Simulation summary

Task: estimate the HSE06 result for Ga on As's site next to Si on As's site in zinc-blende GaAs [F-43m] (charge +1, spin 1, about Cs symmetry, nucleus: As with 4 Ga at 2.42 to 2.47 Å, 4.03 Å from the atom with the most spin, mean of 2 alike) (remark: the ground state is unsure; the sign means little, as η is near 1).
Answer: quadrupole coupling eQVzz/h of ⁷⁵As -28.8 MHz and field-gradient asymmetry η 0.96